{"compound": "a-Si₄₀N₄₀O₂₀", "system": "Re on the Si site (ReSi)", "method": "HSE06", "remark": "this method missed its lab check in oxides; a learned potential made the glass; only 3 of 6 sites gave a value; often inside a band", "spread (1σ) across sites of the vertical defect level above Ev for charge +1 to +2 [eV]": 0.04}